crystal, symmetry, theory, conduction-band effective mass [mₑ]
LiAg3H4F8, R-3m, vdW-DF2, 0.61
ordered Cd0.6Zn0.4S0.4Se0.6, Cm, GGA-PBE, 0.09